RuAl [R-3m], neutral Ru vacancy, biaxially strained by +1% in the (111) plane, cell of 32 atoms by r2SCAN meta-GGA -> DOS near EF (about ±0.4 eV) 0.671 states/eV per atom